DFT results

At the r²SCAN level, BeCd4Te5 (space group I-4) shows a heat of formation of -0.53 eV/atom. According to r2SCAN+rVV10, BaCo2N2 (space group I4/mcm) has a heat of formation of -0.40 eV/atom.